First-principles data

Task: estimate the r2SCAN+rVV10 result for triclinic C20H34N2NiO4P2S4 in P-1.
Answer: electrons per atom (filled shells, C 2p) 2.9, band centre from the valence band top (filled shells, C 2p) -5.84 eV, electrons per atom (filled shells, P 3p) 1.3, band centre from the valence band top (filled shells, P 3p) -5.94 eV, electrons per atom (filled shells, O 2p) 4.4 and band centre from the valence band top (filled shells, O 2p) -5.34 eV

Task: estimate the r2SCAN+rVV10 result for orthorhombic C6H4CrErNO6 in P212121.
Answer: electrons per atom (filled shells, Cr 3d) 3.9, band centre from the valence band top (filled shells, Cr 3d) -3.90 eV, electrons per atom (filled shells, C 2p) 2.7, band centre from the valence band top (filled shells, C 2p) -4.28 eV, electrons per atom (filled shells, O 2p) 4.7 and band centre from the valence band top (filled shells, O 2p) -2.39 eV

Q: What does DFT-HSE06 give for monoclinic CdPb2O2BrCl in Cm?
A: The theoretical least direct gap is 3.39 eV, the theoretical band gap with spin-orbit coupling is 3.04 eV and the theoretical least direct gap with spin-orbit coupling is 3.20 eV.

Q: What does r2SCAN+rVV10 give for monoclinic GdK3Cl6 in P21/c?
A: The effective density of valence states at 300 K is 2.4e+20 per cm³, the distance to the next valence band of its spin is 0.00 eV and the distance to the valence top of the other spin is 0.07 eV.

Task: estimate the DFT-r2SCAN result for tetragonal FeZrAs in I4/mmm.
Answer: electrons per atom (filled shells, Zr 4d) 3.3, band centre from the Fermi level (filled shells, Zr 4d) -2.88 eV, electrons per atom (filled shells, Fe 3d) 6.7, band centre from the Fermi level (filled shells, Fe 3d) -2.76 eV, electrons per atom (filled shells, As 4s) 1.5 and band centre from the Fermi level (filled shells, As 4s) -12.52 eV

Task: estimate the DFT-r2SCAN result for ZrCu in Cm.
Answer: states at the Fermi level 0.88 per eV per atom

Task: estimate the DFT-r2SCAN result for orthorhombic Sc4CO in Imma.
Answer: mean Bader charge (C) -2.45 e and mean Bader charge (O) -1.59 e

Task: estimate the DFT-r2SCAN result for tetragonal GaPt6Mg in P4/mmm.
Answer: nearest neighbours (Pt–Ga) 2.75 Å, nearest neighbours (Pt–Pt) 2.75 Å and nearest neighbours (Mg–Pt) 2.77 Å